First-principles data

- OH-terminated amorphous SiO2 (4.1 OH nm⁻²), reaction Ru(tmm)(CO)3 → Ru(tmm)(CO)2* + CO (Ru(tmm)(CO)3 = tricarbonyl(trimethylenemethane)ruthenium) at a full inhibitor layer of trimethoxy(phenyl)silane (bound by SiPh(OMe)3 + H* → SiC8H11O2* + CH4O; 2.1 per nm²), less one molecule per cell,, A = 1.45 nm², P = 10 Pa: transition-state theory on rev-vdW-DF2//r²SCAN+rVV10 (remark: not checked against measurements; an unconfirmed saddle; one patch of a glass that a learned potential made; the reference layer relaxed to a lower form; the slab has a lower form; with estimated vibrations) log10 of the rate constant of the reaction from the adsorbed state in s⁻¹ (250 °C) -4.7
- OH-terminated amorphous HfO2 (6.7 OH nm⁻²), reaction O-H* + Hf(NEtMe)4 → O-Hf(NEtMe)3* + HNEtMe (Hf(NEtMe)4 = tetrakis(ethylmethylamido)hafnium) at a full inhibitor layer of butylphosphonic acid (bound by BuPO3H2 + OH* → PC4H10O3* + H2O; 3.3 per nm²), A = 1.19 nm², P = 10 Pa: transition-state theory on HSE06-D3(BJ)//r²SCAN+rVV10 (remark: not checked against measurements; a structure isn't fully relaxed; from a constrained structure, not a true saddle; one patch of a glass that a learned potential made; other bonds change too; with estimated vibrations) log10 of the rate constant of the reaction from the adsorbed state in s⁻¹ (250 °C) -34.5
- pristine W(110), reaction ZrCp(NMe2)3 → Zr(C5H5)(NMe2)2* + NMe2* (ZrCp(NMe2)3 = (cyclopentadienyl)tris(dimethylamido)zirconium), A = 1.13 nm², P = 10 Pa: transition-state theory on rev-vdW-DF2//r²SCAN+rVV10 (remark: this method missed its lab check on sticking probabilities; crowded by its periodic images; the adsorbed molecule has a nearly broken bond; with estimated vibrations) log10 of the rate constant of the reaction from the adsorbed state in s⁻¹ (250 °C) 1.0
- OH-terminated amorphous Al2O3 (7.2 OH nm⁻²), reaction WF6 → WF5* + F* at a full inhibitor layer of acetic acid (bound by AcOH + OH* → C2H3O2* + H2O; 5.4 per nm²), less one molecule per cell,, A = 1.11 nm², P = 10 Pa: transition-state theory on HSE06-D3(BJ)//r²SCAN+rVV10 (remark: not checked against measurements; a higher saddle may lie on the way; a surface atom is drawn up, over an unknown barrier; from a constrained structure, not a true saddle; one patch of a glass that a learned potential made; the reference layer relaxed to a lower form; the slab has a lower form; the top may be a constrained point on the way into the layer; with estimated vibrations) log10 of the rate constant of the reaction from the adsorbed state in s⁻¹ (400 °C) -9.1
- a-Si3N4 with an areal density of 4.3 per nm² for NH2 and 4.3 per nm² for NH, reaction Ru(tmm)(CO)3 → Ru(tmm)(CO)2* + CO (Ru(tmm)(CO)3 = tricarbonyl(trimethylenemethane)ruthenium) at a full inhibitor layer of acetylacetone (enol) (bound by Hacac + NH2* → C5H7O2* + NH3; 3.4 per nm²), less one molecule per cell,, A = 1.16 nm², P = 10 Pa: transition-state theory on optB88-vdW//r²SCAN+rVV10 (remark: not checked against measurements; from a constrained structure, not a true saddle; its edge-sharing tetrahedra may be unusually reactive; one patch of a glass that a learned potential made; the slab has a lower form; with estimated vibrations) log10 of the rate constant of the reaction from the adsorbed state in s⁻¹ (250 °C) -3.9
- bare Ru(0001), reaction Hf(NMe2)4 → Hf(NMe2)3* + NMe2* (Hf(NMe2)4 = tetrakis(dimethylamido)hafnium) at a full inhibitor layer of ethanethiol (bound by EtSH → C2H5S* + ½ H2; 6.3 per nm²), less one molecule per cell,, 1.57 nm² cell, gas at 10 Pa: transition-state theory on rev-vdW-DF2//r²SCAN+rVV10 (remark: not checked against measurements; a structure isn't fully relaxed; from a constrained structure, not a true saddle; the inhibitors move aside, over an unknown barrier; with estimated vibrations) log10 of the rate constant of the reaction from the adsorbed state in s⁻¹ (250 °C) -24.4